r²SCAN gives CaNi4Zn [F-43m] an average Ca Bader charge of 1.27 e, an average Ni Bader charge of -0.36 e and an average Zn Bader charge of 0.17 e.
r²SCAN gives Hf6Rh7Ga16 [Fm-3m] an average Hf Bader charge of 1.41 e, an average Rh Bader charge of -1.20 e and an average Ga Bader charge of 0.00 e.